DFT results

## Sn5S2Te3 (space group Cm), +1% biaxial strain in the (001) plane
PBEsol results
energy relative to the unstrained structure: 1.028 meV per atom
mean in-plane normal stress in the tension-positive convention: 0.575 GPa

## Ruddlesden-Popper Sr2TiO4 (space group I4/mmm), +0.75% shear strain between [001] and [110]
vdW-DF-C09 results
energy relative to the unstrained structure: 0.172 meV per atom
σ<sub>shear</sub>: 0.544 GPa

## rhombohedral Li<sub>4</sub>AgCl<sub>5</sub> (space group R3m), -1% [1-100] uniaxial strain
PET-MAD-S 1.6 (machine-learned potential) results
energy relative to the unstrained structure: 0.153 meV per atom
stress along the uniaxial loading direction (positive for tension): -0.207 GPa

## tetragonal CuAgZnGeS<sub>4</sub> (space group I-4), +1.12% shear deformation between [110] and [001]
vdW-DF2 results
energy relative to the unstrained structure: 0.259 meV per atom
σ<sub>shear</sub>: 0.329 GPa